[HSE06+D3(BJ)] monoclinic Pt2 S3 Se5 Ti2 in Pm, monoclinic, +2.25% [001] uniaxial strain, lateral dimensions fixed: energy relative to the unstrained structure = 1.245 meV/atom, applied uniaxial stress (σ > 0 for tension) = 0.946 GPa
[MACE-MPA-0 (machine-learned potential)] NaAg4Br5 in I4/mmm, -1.6% biaxial strain in the (001) plane: energy relative to the unstrained structure = 2.085 meV/atom, ⟨σ_∥⟩ (tension positive) = -0.861 GPa
[MACE-MPA-0 (machine-learned potential)] rhombohedral Be2 Cd1 S5 Zn2 in R3m, rhombohedral, biaxially strained by +3% in the (112̄0) plane, cell otherwise fixed: energy relative to the unstrained structure = 17.39 meV/atom, ⟨σ_∥⟩ (tension positive) = 4.560 GPa
[DFT (PBEsol)] rhombohedral S1 Se3 Sn5 Te1 in R3m, rhombohedral, +1.5% [0001] uniaxial strain, lateral dimensions fixed: energy relative to the unstrained structure = 1.344 meV/atom, applied uniaxial stress (σ > 0 for tension) = 1.107 GPa
[DFT (PBEsol)] triclinic Al1 Se3 Te1 Tl1 Zn1 in P1, triclinic, (001) plane strained biaxially by -1.5%: energy relative to the unstrained structure = 2.376 meV/atom, ⟨σ_∥⟩ (tension positive) = -0.957 GPa
[DFT (PBEsol)] monoclinic aluminum niobate, (001) plane strained biaxially by +1%: energy relative to the unstrained structure = 2.763 meV/atom, ⟨σ_∥⟩ (tension positive) = 3.702 GPa
[PBEsol+D3(BJ)-ATM+SOC] cubic barium disilicide, (001) plane strained biaxially by -1.2%: energy relative to the unstrained structure = 2.092 meV/atom, ⟨σ_∥⟩ (tension positive) = -1.188 GPa
[DFT (PBEsol)] tetragonal Ge2 Si1 Sn1 in P4̄m2, tetragonal, (001) plane strained biaxially by -0.75%: energy relative to the unstrained structure = 1.042 meV/atom, ⟨σ_∥⟩ (tension positive) = -0.852 GPa